Simulation summary

Crystal  Case  Functional  Remark  Bader charge on N in the ground state [e]  Q_Bader of N (final state, incl. core-hole charge) [e]
Si3N4(0001) (β phase, NH2: 6.0 nm⁻², NH: 6.0 nm⁻²)  surface N atom (bonded to H and Si, and to Ti of the adsorbate; accepting an H bond from N, donating an H bond to N; level with the adsorbate-free surface's top heavy atom) beside the adsorbed product of the step N-Ti(NMe2)3* + NH3 → N-Ti(NH2)(NMe2)2* + HNMe2 (earlier: Ti(NMe2)4 binds at N-H and loses NMe2 as HNMe2), adsorbate coverage of 0.67 per nm²  r2SCAN on r2SCAN+rVV10 geometries  the product may have lower forms  -1.78  -1.48